First-principles data

Ba3AlP3 in Cmce, at 600 K by r2SCAN+rVV10 -> frequency below which heat is carried (50%) 30 cm-1, frequency below which heat is carried (90%) 77 cm-1
hexagonal Sr2Mg17 in P6_3/mmc, hexagonal, at 300 K by r²SCAN -> frequency below which heat is carried (50%) 48 cm-1, frequency below which heat is carried (90%) 146 cm-1
tetragonal BiMnIrO6 in P4_2nm, tetragonal, at 600 K by r2SCAN+U -> frequency below which heat is carried (50%) 65 cm-1, frequency below which heat is carried (90%) 251 cm-1
ZnCo(PO4)(OH) in P-1, at 300 K by r2SCAN+U -> frequency below which heat is carried (50%) 56 cm-1, frequency below which heat is carried (90%) 148 cm-1
zircon-type ytterbium arsenate, at 600 K by r²SCAN -> frequency below which heat is carried (50%) 64 cm-1, frequency below which heat is carried (90%) 169 cm-1
orthorhombic Ba3FeS5 in Pnma, orthorhombic, at 300 K by r2SCAN+rVV10 -> frequency below which heat is carried (50%) 32 cm-1, frequency below which heat is carried (90%) 139 cm-1
triclinic CdAl2SeS3 in P1, triclinic, at 600 K by r²SCAN -> frequency below which heat is carried (50%) 32 cm-1, frequency below which heat is carried (90%) 73 cm-1
rhombohedral YInSe3 in R3m, rhombohedral, at 300 K by r2SCAN+rVV10 -> frequency below which heat is carried (50%) 44 cm-1, frequency below which heat is carried (90%) 74 cm-1
monoclinic CuAlTeS in Cc, monoclinic, at 300 K by r²SCAN -> frequency below which heat is carried (50%) 35 cm-1, frequency below which heat is carried (90%) 58 cm-1
tetragonal Hg2SnSiP4 in I-4, tetragonal, at 600 K by r²SCAN -> frequency below which heat is carried (50%) 25 cm-1, frequency below which heat is carried (90%) 108 cm-1
mohite (dicopper tin trisulfide), at 300 K by r²SCAN -> frequency below which heat is carried (50%) 33 cm-1, frequency below which heat is carried (90%) 73 cm-1
tetragonal MgInGaTe4 in I-4, tetragonal, at 300 K by r2SCAN+rVV10 -> frequency below which heat is carried (50%) 29 cm-1, frequency below which heat is carried (90%) 62 cm-1
rhombohedral Sc2VMoO6 in R3, rhombohedral, at 600 K by r2SCAN+U -> frequency below which heat is carried (50%) 87 cm-1, frequency below which heat is carried (90%) 238 cm-1
CrBr2 in C2/m, at 300 K by r2SCAN+U+rVV10 -> frequency below which heat is carried (50%) 49 cm-1, frequency below which heat is carried (90%) 104 cm-1
rhombohedral CuGePS in R3m, rhombohedral, at 600 K by r²SCAN -> frequency below which heat is carried (50%) 53 cm-1, frequency below which heat is carried (90%) 117 cm-1
monoclinic Sr2Ca(BO3)2 in C2/m, monoclinic, at 300 K by r²SCAN -> frequency below which heat is carried (50%) 66 cm-1, frequency below which heat is carried (90%) 259 cm-1